Computed values

Q: What does transition-state theory on r2SCAN+rVV10 give for the reaction AlCl3 → AlCl* + Cl* + Cl* at a full inhibitor layer of aniline (bound by aniline → C6H6N* + ½ H2; 2.6 per nm²), less one molecule per cell, on bare Mo(110) (1.54 nm² cell, gas at 10 Pa) (remark: not checked against measurements; the product can fall back, so it assumes a further step that takes 1 s; with estimated vibrations)?
A: The log10 of the site-normalized net reaction rate in s⁻¹ at 150 °C, with competing channels neglected is -2.0, the log10 of the site-normalized net reaction rate in s⁻¹ at 250 °C, with competing channels neglected is -1.7 and the log10 of the site-normalized net reaction rate in s⁻¹ at 350 °C, with competing channels neglected is -1.4.

Task: estimate the optB88-vdW//r2SCAN+rVV10 result for the reaction [C4H7O]* + Mo(cht)(CO)3 → [C4H7O]Mo(cht)(CO)2* + CO (Mo(cht)(CO)3 = tricarbonyl(cycloheptatriene)molybdenum) at a full inhibitor layer of butanal (bound by butanal → C4H7O* + ½ H2; 4.0 per nm²) on bare tungsten(110) (supercell area of 1.48 nm²) (remark: not checked against measurements).
Answer: ΔE, separated reactants → adsorbed products 1.22 eV

Q: What does transition-state theory on HSE06-D3(BJ)//r2SCAN+rVV10 give for the reaction Ru(cymene)(chd) → C16H21Ru* + H* (by C-H scission, and then H2O leaves to the gas, taking the surface's OH with it; Ru(cymene)(chd) = (1,3-cyclohexadiene)(p-cymene)ruthenium) on Cu2O(100) with 5.6 bridging OH per nm² (a model of copper's native oxide) (1.43 nm² cell, gas at 10 Pa) (remark: r2SCAN+rVV10 missed its lab check on sticking probabilities; a lower path may exist; an upper limit; crowded by its periodic images)?
A: The log10 of the site-normalized net reaction rate in s⁻¹ at 150 °C, with competing channels neglected is -6.3, the log10 of the site-normalized net reaction rate in s⁻¹ at 250 °C, with competing channels neglected is -4.0, the log10 of the site-normalized net reaction rate in s⁻¹ at 350 °C, with competing channels neglected is -3.6 and the log10 of the site-normalized net reaction rate in s⁻¹ at 450 °C, with competing channels neglected is -3.4.

Task: estimate the transition-state theory on optB88-vdW//r2SCAN+rVV10 result for dimethylbis(methylcyclopentadienyl)hafnium adsorbed on clean (001) surface of C54-TiSi₂ (surface cell area 1.57 nm², p = 10 Pa) (remark: not checked against measurements; includes a rearrangement of the surface; the slab has a lower form).
Answer: log10(θ) at adsorption-desorption equilibrium for the intact molecule, 250 °C, reactions ignored 0.0

Task: estimate the transition-state theory on optB88-vdW//r2SCAN+rVV10 result for the reaction [C2H6N]* + WCl5 → Cl* + [C2H6N]WCl4* at a full inhibitor layer of bis(dimethylamino)dimethylsilane (bound by SiMe2(NMe2)2 → SiC4H12N* + C2H6N*; 1.1 per nm²) on TiN (100), bare (surface cell area 1.78 nm², p = 10 Pa) (remark: not checked against measurements; from a constrained structure, not a true saddle; its electronic state is in doubt; no saddle was found; with estimated vibrations).
Answer: log10 of the reactive sticking coefficient at 400 °C 0.0

Task: estimate the r2SCAN+rVV10 result for the reaction Ru(tmm)(CO)3 → C7H5O3Ru* + H* (by C-H scission; Ru(tmm)(CO)3 = tricarbonyl(trimethylenemethane)ruthenium) at a full inhibitor layer of diethyl disulfide (bound by Et2S2 → 2 C2H5S*; 2.5 per nm²) on bare ruthenium(0001) (supercell area of 1.57 nm²) (remark: an unconfirmed saddle; the inhibitors move aside, over an unknown barrier).
Answer: reacting C–H bond distance at the saddle point 1.63 Å, reacting H–Ru bond distance at the saddle point 1.65 Å and reacting C–Ru bond distance at the saddle point 2.07 Å

Q: What does transition-state theory on rev-vdW-DF2//r2SCAN+rVV10 give for the reaction Ru(EtCp)2 → C14H17Ru* + H* (by C-H scission; Ru(EtCp)2 = bis(ethylcyclopentadienyl)ruthenium) at a full inhibitor layer of butanethiol (bound by BuSH → C4H9S* + ½ H2; 5.9 per nm²), less one molecule per cell, on bare copper(100) (surface cell area 1.01 nm², p = 10 Pa) (remark: not checked against measurements; a higher saddle may lie on the way; a surface atom is drawn up, over an unknown barrier; assumes that the H is carried off; crowded by its periodic images; the reference layer relaxed to a lower form; with estimated vibrations)?
A: The log10 of the site-normalized net reaction rate in s⁻¹ at 150 °C, with competing channels neglected is -22.2, the log10 of the site-normalized net reaction rate in s⁻¹ at 250 °C, with competing channels neglected is -18.1 and the log10 of the site-normalized net reaction rate in s⁻¹ at 350 °C, with competing channels neglected is -15.3.

Task: estimate the r2SCAN+rVV10 result for the reaction MoO2Cl2 → MoO2Cl* + Cl* at a full inhibitor layer of (dimethylamino)trimethylsilane (bound by SiMe3(NMe2) + F* → C2H6N* + SiC3H9F; 2.5 per nm²), less one molecule per cell, on F-terminated amorphous HfO₂ (6.7 F nm⁻²) (supercell area of 1.19 nm²) (remark: one patch of a glass that a learned potential made; the slab has a lower form).
Answer: net Bader charge of the reacting Hf atom at the TS 2.72 e, net Bader charge of the reacting F atom at the TS -0.79 e, net Bader charge of the reacting Mo atom at the TS 2.60 e and net Bader charge of the reacting Cl atom at the TS -0.65 e

Task: estimate the r2SCAN+rVV10 result for the reaction MoO2Cl2 → MoO2Cl* + Cl* at a full inhibitor layer of bis(dimethylamino)dimethylsilane (bound by SiMe2(NMe2)2 → SiC4H12N* + C2H6N*; 1.3 per nm²), less one molecule per cell, on bare TaN(100), cubic phase, distorted (supercell area of 1.54 nm²) (remark: the ideal slab's distortion is peculiar to this cell).
Answer: reacting Mo–Cl bond distance at the saddle point 3.80 Å, reacting Mo–N bond distance at the saddle point 2.00 Å and reacting Cl–Ta bond distance at the saddle point 2.56 Å

Q: What does transition-state theory on r2SCAN+rVV10 give for the reaction O-H* + Ru(EtCp)2 → O-Ru(EtCp)* + EtCpH (Ru(EtCp)2 = bis(ethylcyclopentadienyl)ruthenium) at a full inhibitor layer of (dimethylamino)dimethyl(octyl)silane (bound by SiMe2(nOct)(NMe2) + H* → SiC10H23* + C2H7N; 2.8 per nm²) on a-SiO₂ with a surface OH coverage of 4.1 per nm² (surface cell area 1.45 nm², p = 10 Pa) (remark: not checked against measurements; from a constrained structure, not a true saddle; one patch of a glass that a learned potential made; the slab has a lower form; with estimated vibrations)?
A: The log10(A / s⁻¹) for the reaction from the adsorbed state at 250 °C is 11.1 and the log10 of the forward rate constant from the adsorbed state (s⁻¹) at 250 °C is -63.1.

Task: estimate the r2SCAN+rVV10 result for the reaction [C6H6N]* + MoCl5 → Cl* + [C6H6N]MoCl4 at a full inhibitor layer of aniline (bound by aniline + OH* → C6H6N* + H2O; 3.8 per nm²) on amorphous RuO₂ film on Ru(0001) bearing 3.8 OH/nm² (model of the native oxide on Ru) (supercell area of 1.57 nm²) (remark: not checked against measurements; its electronic state is in doubt; one patch of a glass that a learned potential made).
Answer: E(separated products) − E(separated reactants) -0.01 eV

Q: What does ωB97M-V//r2SCAN+rVV10 give for the reaction Ru(tmm)(CO)3 → Ru(tmm)(CO)2* + CO (Ru(tmm)(CO)3 = tricarbonyl(trimethylenemethane)ruthenium) on Cl- and NH-capped β-Si₃N₄(0001) (6.0 and 6.0 sites/nm², respectively) (supercell area of 1.50 nm²) (remark: r2SCAN+rVV10 missed its lab check on barriers)?
A: The transition-state energy relative to the adsorbed state is 1.66 eV and the transition-state energy referenced to the reactants at infinite separation is 1.25 eV.

Q: What does transition-state theory on r2SCAN+rVV10 (no better than guessing on published processes) give for the initial uptake of (cyclopentadienyl)trimethoxohafnium with no inhibitor on bare Cu(111) versus amorphous HfO2 with 6.7 OH per nm² (precursor at 10 Pa) (remark: this method missed its lab check on sticking probabilities; first steps on ideal surfaces, not a film's selectivity; one patch of a glass that a learned potential made; this approach missed its lab check on selectivity; uptake on HfO2 may be too high)?
A: The lg of the substrate-to-substrate uptake rate ratio, Cu(111) divided by HfO₂, T = 150 °C is -1.2.

Q: What does r2SCAN+rVV10 give for the reaction Si-H* + Hf(MeCp)2Me(OMe) → Si-Hf(MeCp)2Me* + MeOH (Hf(MeCp)2Me(OMe) = methoxo(methyl)bis(methylcyclopentadienyl)hafnium) on (110)-oriented silicon terminated with one hydrogen per topmost surface atom (supercell area of 1.25 nm²) (remark: the saddle may be that of another motion)?
A: The d_TS(H–O) of the bond formed in the reaction is 0.97 Å, the d_TS(Hf–Si) of the bond formed in the reaction is 3.22 Å, the d_TS(Si–H) of the bond cleaved in the reaction is 3.65 Å and the lower limit on the imaginary-mode wavenumber at the TS is 38 cm⁻¹.

Q: What does HSE06-D3(BJ)//r2SCAN+rVV10 give for the reaction Ge-H* + MoO2Cl2 → Ge-MoO2Cl* + HCl on Si0.5Ge0.5(100)-(2×1), with one H on each dimer atom (1.22 nm² cell) (remark: r2SCAN+rVV10 missed its lab check on barriers; one random arrangement of the alloy)?
A: The transition-state energy relative to the adsorbed state is 1.10 eV and the transition-state energy referenced to the reactants at infinite separation is 0.43 eV.

Q: What does optB88-vdW//r2SCAN+rVV10 give for the reaction CoCp(CO)2 → Co(C5H5)(CO)* + CO* (CoCp(CO)2 = dicarbonyl(cyclopentadienyl)cobalt) at a full inhibitor layer of aniline (bound by aniline → C6H6N* + ½ H2; 2.0 per nm²) on bare Co(0001) (1.47 nm² cell) (remark: not checked against measurements; the inhibitors move aside, over an unknown barrier; the top may be a constrained point on the way into the layer)?
A: The transition-state energy referenced to the reactants at infinite separation is -0.42 eV and the increase in TS energy caused by the inhibitor, relative to the uninhibited surface, each at its best site is 1.92 eV.

Q: What does transition-state theory on optB88-vdW//r2SCAN+rVV10 give for the reaction Ru(tmm)(CO)3 → C7H5O3Ru* + H* (by C-H scission, and then H2O leaves to the gas; Ru(tmm)(CO)3 = tricarbonyl(trimethylenemethane)ruthenium) at a full inhibitor layer of ethanol (bound by EtOH + OH* → C2H5O* + H2O; 5.7 per nm²), less one molecule per cell, on wurtzite-type CoO(0001) surface with a bridging OH coverage of 5.7 nm⁻² (model of the native oxide of Co) (surface cell area 1.40 nm², p = 10 Pa) (remark: not checked against measurements; from a constrained structure, not a true saddle; other bonds change too; the inhibitors move aside, over an unknown barrier; this method nearly closes the oxide's gap; with estimated vibrations)?
A: The log10 of the site-normalized net reaction rate in s⁻¹ at 150 °C, with competing channels neglected is -21.9, the log10 of the site-normalized net reaction rate in s⁻¹ at 250 °C, with competing channels neglected is -17.2 and the log10 of the site-normalized net reaction rate in s⁻¹ at 350 °C, with competing channels neglected is -14.1.

Task: estimate the transition-state theory on r2SCAN+rVV10 result for MoO2Cl2 adsorbed on a full inhibitor layer of (dimethylamino)trimethylsilane (bound by SiMe3(NMe2) → SiC5H14N* + ½ H2; 2.0 per nm²), less one molecule per cell, on clean β-Mo₂N-type tetragonal W₂N(001) (surface cell area 1.46 nm², p = 10 Pa) (remark: not checked against measurements; a better pose may have been missed; its electronic state is in doubt; the slab has a lower form; with estimated vibrations).
Answer: log10(θ) at adsorption-desorption equilibrium for the intact molecule, 400 °C, reactions ignored 0.0

Task: estimate the HSE06-D3(BJ)//r2SCAN+rVV10 result for the reaction MoO(OH)(acac)2* + H2 → MoHO(acac)2* + H2O on AlN(0001), with NH2 on three in four of the top Al atoms and NH3 on the rest, carrying the product of N-H* + MoO2(acac)2 → N-MoO(OH)(acac)2* (supercell area of 1.00 nm²) (remark: not checked against measurements; the polar slab has an unscreened field; the precursor's own reaction is doubtful; the reference surface relaxed to a lower form).
Answer: transition-state energy referenced to the reactants at infinite separation 1.86 eV, ΔE, separated reactants → adsorbed products -0.02 eV, E(separated products) − E(separated reactants) 0.52 eV and energy of desorption of the volatile product 0.54 eV